DFT-PBEsol run on P at the Σ13(431)[-111] symmetric tilt GB in bcc Mo, number of solute atoms per unit GB area = 0.99 nm⁻² (remark: the same calculation in r2SCAN missed its lab check) finished: E_seg at the most stable site (reference: most stable site in bulk Mo, negative = bound) = -1.38 eV